Calculated properties

SOGGA gives monoclinic Sn₃TeSe₃ [P2₁/m] an electronic DOS in a window of about ±0.4 eV centered on the Fermi energy of 0.375 states/eV per atom.